Calculated properties

Nb₄CN₃ (Fmm2, #42), neutral nitrogen vacancy (V_N) (site 2 of 2), 24-atom cell by PBEsol → mean outward relaxation of the nearest neighbours around the defect 0.029 angstrom, maximum host-atom displacement 0.029 angstrom
orthorhombic CaSnO₃, (001) surface, 11.2 Å film by PET-OMat-S+D3(BJ) (machine-learned potential) → surface energy γ 1.46 J/m²
SnBiSbTe₄ (R3m, #160), neutral antisite tin on the bismuth sublattice (Sn_Bi), 28-atom cell by rev-vdW-DF2 → mean outward relaxation of the nearest neighbours around the defect -0.005 angstrom, maximum host-atom displacement 0.119 angstrom
Fe₃Co₃NiPd₂ (P31m, #157) by PBE → average DOS within approximately ±0.4 eV of the Fermi level 1.174 states/eV per atom, spin polarisation in the vicinity of the Fermi level -60.43 %, largest atomic spin magnetic moment 2.624 Bohr magnetons
NbWReS6, neutral S vacancy (next to 2 Nb and 1 W) in a sheet, 27-atom cell by LDA → E_vac − E_VBM 5.84 eV
Y2CdZrO6 (P21/c), (001) surface, 11.5 Å film by PBE → conduction band minimum below the vacuum level 3.15 eV
HfTa2Nb2C5 (Imm2), (010) surface, 4.5 Å film by PET-OMAD-S (machine-learned potential) → surface energy γ 1.76 J/m²
Ta₅TiC₆ (Cmmm, #65), carbon-site germanium (Ge_C) (site 1 of 4), 8.33% Ge by PBEsol → average DOS within approximately ±0.4 eV of the Fermi level 0.313 states/eV per atom